Calculated properties

Calculations on Sn2CGe (P3m1) with HSEsol+SOC yield a volume of 21.2 Å³ per atom.